SrZnO2 in R-3m by DFT-HSE06 => lattice constant a 3.827 Å, lattice constant c 18.01 Å, density 4.033 g/cm³, mean distance to the nearest neighbour 1.950 Å
tetragonal YNbO4 by r2SCAN+D3(BJ)-ATM => mean electronic relative permittivity 4.421, long-wavelength refractive index (mean over directions) 2.103, birefringence (extraordinary less ordinary index) -0.065
CuHg2InTe4 in Cm, monoclinic, +1.2% biaxial strain parallel to (010) by DFT-PBEsol => volume 32 Å³/atom
HfRuCu4 in F-43m, cubic by DFT (LDA) => formation energy -0.1 eV/atom
La2CoSi in R3m by DFT-PBEsol => theoretical band gap 0.0 eV
ordered Cs0.5K0.5AsO2 in C2, monoclinic, in the CsKSb2O4 lattice by DFT-r2SCAN => mean distance to the nearest neighbour 2.031 Å, mean distance from the As site to its 4 nearest neighbours 1.981 Å
HfCuZn2 in F-43m by DFT-PBEsol => lowest optical phonon at the zone centre (negative if imaginary) 147.2 cm⁻¹, electron-phonon coupling constant λ 0.401, electrons' mean free path at 300 K 7.179 nm
HfTaRh6 in P4/mmm, tetragonal by DFT-PBEsol => resistivity at 300 K 9 μΩ cm
Mg2ZnAl in P63/mmc by DFT (LDA) => density of states within about 0.2 eV of the Fermi level 0.373 states/eV per atom
NaCuSe in P63/mmc, hexagonal by PET-OMat-S (machine-learned potential) => lowest optical phonon at the zone centre (negative if imaginary) 44.27 cm⁻¹
Au2ZrP2 in P-3m1, trigonal by WC => density of states within about 0.2 eV of the Fermi level 0.165 states/eV per atom
Ag2CuSbTe4 in I-42m, tetragonal by r2SCAN+rVV10 => formation energy 0.0 eV/atom
Ba4Cd in P-1, triclinic by optB88-vdW => density of states within about 0.4 eV of the Fermi level 1.342 states/eV per atom
Ag2TeBr6 in R-3, rhombohedral, in the Ag2TeCl6 lattice by rVV10 => theoretical band gap 1.6 eV
ordered CdS0.25Se0.25Te0.5 in R3m, rhombohedral, -0.5% biaxial strain parallel to (0001) by Stillinger-Weber (force field) (remark: without LO-TO splitting) => highest zone-center phonon 346 cm-1
Ag3BiSe4 in C2/m by DFT-PBEsol => density of states within about 0.2 eV of the Fermi level 0.385 states/eV per atom
AgAu2Cu2 in C2/m, monoclinic by r2SCAN+SOC => volume 15 Å³/atom
CsRb2TlCl6 in R3, rhombohedral by DFT-PBEsol (remark: without LO-TO splitting) => highest zone-center phonon 242 cm-1
AgAuSn8 in C222, orthorhombic by DFT-r2SCAN => lattice constant a 6.479 Å, lattice constant b 12.15 Å, lattice constant c 6.511 Å, density 8.128 g/cm³, mean distance to the nearest neighbour 2.897 Å, shortest distance from Au to its first shell of neighbours 2.894 Å
NaAgZnS2 in P3m1 by TPSS => theoretical band gap 0.0 eV
Cu3In2Te2 in R-3m, rhombohedral by DFT-HSE06 => theoretical band gap 0.0 eV
LuSi in Cmcm, orthorhombic, in the HfSi lattice by optB88-vdW => density of states within about 0.2 eV of the Fermi level 0.568 states/eV per atom
N in P63/mmc, hexagonal, 1 GPa by r2SCAN+D3(BJ) => lowest optical phonon at the zone centre (negative if imaginary) -62.02 cm⁻¹
CaAg3Ga2 in P6/mmm, hexagonal by PET-OMat-S (machine-learned potential) => lowest optical phonon at the zone centre (negative if imaginary) 46.27 cm⁻¹